Calculated properties

rev-vdW-DF2//r²SCAN+rVV10 predicts that the reaction C11H19O2* + H2O → Hthd + OH* at a full inhibitor layer of 2,2,6,6-tetramethyl-3,5-heptanedione (enol) (bound by Hthd → C11H19O2* + ½ H2; 1.3 per nm²) on W (110), bare (lateral cell area: 1.48 nm²) (remark: r2SCAN+rVV10 missed its lab check on layers' densities and losses) has an adsorbed-product state energy with respect to the isolated reactants of -0.07 eV, a reaction energy to the fully separated products, referenced to the separated reactants of 2.33 eV, an annealed-surface reaction energy, separated reactants to separated products of 2.01 eV and an energy cost of desorbing the volatile by-product of 2.40 eV.
r²SCAN+rVV10//rev-vdW-DF2 gives the reaction SiOC(CF3)(CHC(CF3)(O))* → hfac* + Si* on Ru(0001) (hfac: hexafluoroacetylacetonate) (remark: the same calculation in rev-vdW-DF2 missed its lab check) an energy barrier for the surface reaction from the adsorbed initial state of 0.59 eV.